## BiCoGeO$_5$ (P2$_1$/c, no. 14)
r²SCAN+U+rVV10 results
volume: 11.6 Å³ per atom